DFT results

PW91 run on orthorhombic HgPdCs2I3Cl3 in Fmm2 (remark: doubtful: the cell and its end members may not have kept one structure) finished: excess enthalpy over a mechanical mixture of I4/mmm Cs2PdHgCl6 and I4/mmm Cs2PdHgI6 = 18.93 meV per atom